Simulation summary

| crystal | case | method | remark | zinc-67 quadrupolar coupling C_Q [MHz] |
|---|---|---|---|---|
| amorphous In-Ga-Zn-O (In:Ga:Zn = 1:1:4) | Zn atom (bonded to 5 O; 3.64 Å from the defect) at an O vacancy holding one H (charge -1; as H on metal; the missing O was bonded to 4 Zn; nearest metals Zn at 1.9 Å, Zn at 2.1 Å, Zn at 2.1 Å, Zn at 2.8 Å and Zn at 3.0 Å) | LAK on r2SCAN geometries | such values missed their lab check; a learned potential made the glass; it may ionize in a larger cell; metals trap two of the electrons, and in HSE06 such forms are almost never as stable as charge +1 | -14.4 |